Calculated properties

BiGaF6 in R-3 by PET-MAD-S 1.6 (machine-learned potential) -> volume 14.4 A^3/atom
Cu3Ag in I4/mmm by optB88-vdW -> ΔHf 0.08 eV per atom
BeCd₃Te₂Se₂ in Cmm2, No. 35 by DFT (r2SCAN) (remark: doubtful) -> hole conductivity effective mass (directional harmonic mean) 0.577 m0
Ba₂NF in R3̄m, No. 166 by r2SCAN+D4 (remark: doubtful) -> ε(0) 131.9
Mg₃TaPd₄ in P4/mmm, No. 123 by mBEEF -> volume 15.5 A^3/atom
Ag₂CuGeS₄ in I4̄, No. 82 by HSE12s -> volume 21.1 A^3/atom
LaLuCu₂O₂Se₂ in P4mm, No. 99, (100) biaxial strain, ε∥ = +2%, ε⊥ = 0 by MACE-MPA-0 (machine-learned potential) -> elastic strain energy 6.097 meV per atom, mean in-plane stress (negative in compression) 2.727 GPa
LiCu3 in Pm-3m, +2.4% shear strain between [110] and [001] by DFT (r2SCAN) (remark: without LO-TO splitting) -> top zone-centre optical mode 440 cm-1